{"formula": "Cu2HgSnTe4", "sg": "I-42m", "xc": "r2SCAN+rVV10", "volume [Å³ per atom]": 29.8}
{"formula": "spinel MgSc2Se4", "sg": "Fd-3m", "xc": "PBEsol, with HSE06's band energies", "acoustic phonons' share of the holes' resistance, to the nearest 5% [%]": 5, "momentum relaxation time of holes [fs]": 18, "hole mobility from full matrix elements, along the best axis [cm²/(V s)]": 41, "size of the Seebeck coefficient with 10¹⁸ holes per cm³, by that model [μV/K]": 460, "holes' density-of-states mass on HSE06's bands [mₑ]": 1.10, "weighted hole mobility [cm²/(V s)]": 47}
{"formula": "Zr5O2", "sg": "C2/c", "xc": "anisotropic Eliashberg theory in r2SCAN", "superconducting temperature by anisotropic Eliashberg theory in r2SCAN, with any correction for spin-orbit coupling [K]": 0.0}
{"formula": "Sc3SbTe2", "sg": "Immm", "case": "(1 0 5)-oriented surface", "xc": "r2SCAN+rVV10", "work function [eV]": 3.32}
{"formula": "Tb4IrAg", "sg": "F-43m", "case": "gap: HSE06, wavelength: 193, period: 40, width: 12, height: 150", "xc": "r2SCAN, with independent particles", "film's refractive index n at 193 nm": 1.27, "film's extinction coefficient k at 193 nm": 1.69}
{"formula": "HfCuSi2", "sg": "P4/nmm", "xc": "the Boltzmann equation for a metal (on r2SCAN's electron-phonon coupling, with PBEsol's spin-orbit correction)", "mean free path of electrons at 300 K in r2SCAN, with any correction for spin-orbit coupling [nm]": 8.1, "phonon-limited resistivity at 300 K in r2SCAN, with any correction for spin-orbit coupling [μΩ cm]": 20.76, "resistivity at 300 K of a square wire 8 nm wide in r2SCAN, with any correction for spin-orbit coupling [μΩ cm]": 35.0, "Drude lifetime of the electrons at 300 K in r2SCAN, with any correction for spin-orbit coupling [fs]": 11.7, "ratio of the highest to the lowest resistivity by direction": 1.79, "phonon-limited resistivity at 300 K along the best direction [μΩ cm]": 17.70}
{"formula": "GaAl2N3", "sg": "Cm", "xc": "G0W0@r2SCAN", "complexity factor of the holes by G0W0": 1.5, "hole mass by G0W0, in the lightest direction [mₑ]": 1.55, "hole mass by G0W0, in the heaviest direction [mₑ]": 3.27, "assured complexity factor of the holes by G0W0": 1.5, "assured density-of-states mass of the holes by G0W0 [mₑ]": 2.58}
{"formula": "Ir2Si", "sg": "Pnma", "xc": "Meep, on r2SCAN", "wire-grid extinction ratio at 248 nm [dB]": 36.4, "wire-grid transmittance at 248 nm [%]": 43}
{"formula": "Y6RhS5", "sg": "C2/m", "case": "(1 3 1)-oriented surface", "xc": "DFT (r2SCAN)", "surface energy [J/m²]": 0.78}
{"formula": "CuTaO3", "sg": "C2/m", "case": "(110) surface", "xc": "r2SCAN+U", "ionization potential [eV]": 5.53}
{"formula": "Cu2NiSnO4", "sg": "P2/m", "xc": "DFT (r2SCAN)", "energy of formation [eV per atom]": -1.16}
{"formula": "LiAgCl4", "sg": "C2/c", "xc": "r2SCAN+rVV10", "lattice thermal conductivity along a at 300 K by the Boltzmann equation in r2SCAN [W/(m K)]": 0.80, "lattice thermal conductivity along b at 300 K by the Boltzmann equation in r2SCAN [W/(m K)]": 1.35, "lattice thermal conductivity along c at 300 K by the Boltzmann equation in r2SCAN [W/(m K)]": 1.50, "free path beyond which half of the heat is carried at 300 K by the Boltzmann equation in r2SCAN [nm]": 6.7, "mean lattice thermal conductivity with one isotope of each element at 300 K by the Boltzmann equation in r2SCAN [W/(m K)]": 1.15, "share of the heat-carrying phonons' scattering that is by four-phonon collisions at 300 K by the Boltzmann equation in r2SCAN [%]": 13.0}